First-principles data

## sellaite (magnesium difluoride), Si interstitial defect, atoms exchanged with reservoirs of the pure elements
r2SCAN with HSE06 band edges results
remark: a lower state may be missing; an unsure finite-size correction; the guest may have taken a host atom's site; not checked against measurements
formation energy with the Fermi level at midgap: 4.02 eV
stable charge state q at midgap EF: 2 e

## the gas-phase ion-pair formation e⁻ + Fe(CO)3(NH3) → Fe(CO)2(NH3)⁻ + CO⁺ + e⁻
ωB97M-V//ωB97X-D3(BJ) results
remark: not checked against measurements; a ground state's spin is unsure; spin-contaminated
minimum energy thermochemically required for the reaction at 0 K: 15.38 eV